B2GP-PLYP-D3(BJ)//ωB97X-D3(BJ) predicts that the dissociation of CH2FCF3 into CF3CH2 and F in the gas phase (parent molecule: 1,1,1,2-tetrafluoroethane) (remark: not checked against measurements) has a bond dissociation energy at 0 K of 4.61 eV.